Computed values

| compound | symmetry | method | energy of mixing ΔE_mix (reference states: Ca2Bi2O7 and Ca2Sb2O7, both in space group Imma) [meV atom⁻¹] |
|---|---|---|---|
| monoclinic Ca4Bi3SbO14 | C2/m | SOGGA11 | 8.199 |